According to DFT (PBE), a (11-20)-oriented slab of tantalum mononitride (about 7 Å thick, with W for the outermost Ta) has a work function of 4.41 eV.
According to DFT (PBEsol), InGaAlN3 [Cm] has a lattice constant a of 5.667 Å, a lattice constant b of 9.814 Å, a lattice constant c of 5.328 Å, a density of 5.684 g/cm³, a mean distance to the nearest neighbour of 1.944 Å and a β of the conventional cell of 90.08 °.
According to PET-OMAD-S (machine-learned potential), Si2CGe [Pmn2_1] has a formation energy of 0.12 eV per atom.
At the DFT (PBEsol) level, BeTiCTe(11-20) [R3m] (10.0 Å film) (remark: doubtful: the cells may differ in a second way, such as a distortion that only some of them made, so their differences needn't come from the stated change) shows a surface energy of -1.06 J/m².
At the DFT (PBEsol) level, Hf3Ge2(100) [P4/mbm] (3.5 Å film) shows a work function of 3.96 eV.
At the DFT (LDA) level, a neutral Y vacancy in YAl2N3 [P-3m1] (24-atom cell, from the pure elements) (remark: doubtful: it includes the strain energy of another functional's geometry) shows a formation energy of 7.36 eV.
At the MEAM (force field) level, rock-salt titanium mononitride(001) [Fm-3m] (16.8 Å film) shows a surface energy of 2.30 J/m².
At the MACE-MPA-0 (machine-learned potential) level, Fe3CoPdNi [Amm2] shows a lowest optical phonon at the zone centre (negative if imaginary) of 128.5 cm⁻¹.
At the DFT (PBE) level, a neutral Se vacancy in ordered HfS1.5Se0.5 [P3m1] (24-atom cell) (remark: doubtful: the moment doesn't fit the electron count, so bands are partly filled on this k-mesh) shows a net spin moment of the cell of 1.604 μB and a largest spin moment on one atom of 0.199 μB.
According to DFT (PBEsol), a neutral Al vacancy (site 3 of 4) in Ag2CuAl9 [P4/mmm] (24-atom cell, from the pure elements) has a formation energy of 0.49 eV.
At the LAK level, Sb2Sn2O7 [Fd-3m] shows an electron effective mass of 0.41 electron masses.
At the DFT (PBE) level, silicon dioxide(110) [I-4] (18.8 Å film) shows a calculated band gap of 3.77 eV. Experiment gives bulk SiO2 (quartz, P3121) a band gap of 9.0 eV (approximate).
According to DFT (PBE), ZnNiTe2 [P-3m1] has a volume of 21.5 Å³ per atom.
According to DFT (PBEsol), a neutral Hf-on-Ti antisite defect in Hf2TiN3 [P-3m1] (24-atom cell) has a density of states within about 0.4 eV of the Fermi level of 0.324 states/eV per atom.
At the DFT (PBE) level, the (100) surface of orthorhombic NiGe [Pnma] (10.6 Å film) shows a work function of 4.63 eV.
According to DFT (PBEsol), AsP(11-20) [R3m] (12.7 Å film) has an ionization energy of 4.82 eV.